Calculated properties

Task: estimate the PET-OMat-S (machine-learned potential) result for a Sb atom occupying a N lattice site (Sb_N) in beta-TaNO (site fraction 1/16).
Answer: substitutional energy 8.89 eV

Task: estimate the DFT-LDA result for a neutral vacancy on the W sublattice (V_W) in Ti2WSi2 (P4/mbm) (supercell size: 30 atoms, reference: pure elements) (remark: doubtful: it includes the strain energy of another functional's geometry).
Answer: ΔE_f 2.84 eV

Q: What does SOGGA give for a (110) film of CrMnIrSi (approximately 8 Å thick, with V on the outermost Cr sites) (remark: doubtful)?
A: The average DOS within approximately ±0.2 eV of the Fermi level is 0.773 states/eV per atom, the spin polarization near the Fermi level is 12.88 % and the largest atomic spin magnetic moment is 3.077 μB.

Q: What does r2SCAN meta-GGA give for a neutral vacancy on the Zr sublattice (V_Zr) (site 3 of 3) in Zr3Ta2AlC2 (P3m1) (supercell size: 32 atoms, reference: pure elements)?
A: The ΔE_f is 4.48 eV.

Task: estimate the DFT-LDA result for a (001) film of MgCu4P2 (≈9-Å-thick layer, indices in the ordered crystal's lattice basis).
Answer: vacuum work function 5.09 eV

Q: What does MACE-MPA-0 (machine-learned potential) give for Ir2CoNi (I4/mmm)?
A: The bulk modulus B is 298 GPa.

Task: estimate the r2SCAN+rVV10 result for a neutral vacancy on the Co sublattice (V_Co) in CoNi3Cu4 (Cmm2) (supercell size: 32 atoms, reference: pure elements).
Answer: ΔE_f 1.04 eV

Q: What does DFT-LDA give for a (001) slab of Sr3MgIn (Cmcm) (11.5 Å thick)?
A: The average DOS within approximately ±0.2 eV of the Fermi level is 0.757 states/eV per atom.